Calculated properties

With r²SCAN, we obtain for VRh3 (Pm-3m) (remark: not checked against measurements) a product ρλ of resistivity and mean free path (constant mean free path) of 9.27 ×10⁻¹⁶ Ω m².

Calculations on CuAuSn (I4/mmm) with TASK (remark: not checked against measurements) yield a product ρλ of resistivity and mean free path (constant mean free path, along a) of 9.30 ×10⁻¹⁶ Ω m², a product ρλ of resistivity and mean free path (constant mean free path, along c) of 15.3 ×10⁻¹⁶ Ω m² and a product ρλ of resistivity and mean free path (constant mean free path, averaged over directions) of 10.7 ×10⁻¹⁶ Ω m².

With LAK, we obtain for tetragonal Hf2 Hg1 (I4/mmm, no. 139) (relaxed using the r2SCAN functional) (remark: the lattice has imaginary phonons at 295 K in one or more functionals) a product ρλ of resistivity and mean free path (constant mean free path, along a) of 12.9 ×10⁻¹⁶ Ω m², a product ρλ of resistivity and mean free path (constant mean free path, along c) of 35.8 ×10⁻¹⁶ Ω m² and a product ρλ of resistivity and mean free path (constant mean free path, from the conductivity's mean over directions) of 16.4 ×10⁻¹⁶ Ω m².

With RPBE, we obtain for B2 MgAu (remark: not checked against measurements) a product ρλ of resistivity and mean free path (constant mean free path) of 9.10 ×10⁻¹⁶ Ω m².

With HSE, we obtain for hexagonal Co6 Ge6 Mg1 (P6/mmm, no. 191) (relaxed using the r2SCAN functional) a product ρλ of resistivity and mean free path (constant mean free path, along a) of 48.9 ×10⁻¹⁶ Ω m², a product ρλ of resistivity and mean free path (constant mean free path, along c) of 7.48 ×10⁻¹⁶ Ω m² and a product ρλ of resistivity and mean free path (constant mean free path, from the conductivity's mean over directions) of 17.2 ×10⁻¹⁶ Ω m².

Calculations on YPdGa2 (Cmcm) (r2SCAN structure, axes a < c < b) with r²SCAN yield a product ρλ of resistivity and mean free path (constant mean free path, along a) of 14.0 ×10⁻¹⁶ Ω m², a product ρλ of resistivity and mean free path (constant mean free path, along b) of 17.6 ×10⁻¹⁶ Ω m², a product ρλ of resistivity and mean free path (constant mean free path, along c) of 16.4 ×10⁻¹⁶ Ω m² and a product ρλ of resistivity and mean free path (constant mean free path, from the conductivity's mean over directions) of 15.8 ×10⁻¹⁶ Ω m².

With r2SCAN + spin-orbit coupling, we obtain for monoclinic Bi9 I2 (P21/m, no. 11) (after r2SCAN structural relaxation, unit cell with b < a < c) (remark: without dispersion, so weakly bound layers or chains may lie too far apart) a product ρλ of resistivity and mean free path (constant mean free path, from the conductivity's mean over directions) of 63.1 ×10⁻¹⁶ Ω m².

Calculations on PdIn (Pm-3m) (r2SCAN structure) with GGA-PBEsol yield a product ρλ of resistivity and mean free path (constant mean free path) of 8.89 ×10⁻¹⁶ Ω m².

With GGA-PBEsol, we obtain for cubic In1 N1 Ni3 (Pm-3m, no. 221) (relaxed using the r2SCAN functional) a product ρλ of resistivity and mean free path (constant mean free path) of 19.9 ×10⁻¹⁶ Ω m².

Calculations on cubic B1 Li2 Pd3 (P4332, no. 212) (relaxed using the r2SCAN functional) with HSE yield a product ρλ of resistivity and mean free path (constant mean free path) of 23.8 ×10⁻¹⁶ Ω m².

Calculations on tetragonal Cu2 Si2 Y1 (I4/mmm, no. 139) with HSE (remark: not checked against measurements) yield a product ρλ of resistivity and mean free path (constant mean free path, along a) of 17.3 ×10⁻¹⁶ Ω m², a product ρλ of resistivity and mean free path (constant mean free path, along c) of 15.0 ×10⁻¹⁶ Ω m² and a product ρλ of resistivity and mean free path (constant mean free path, averaged over directions) of 16.5 ×10⁻¹⁶ Ω m².

Calculations on Heusler LuPd2In (Fm-3m) (r2SCAN structure) with r²SCAN yield a product ρλ of resistivity and mean free path (constant mean free path) of 10.1 ×10⁻¹⁶ Ω m².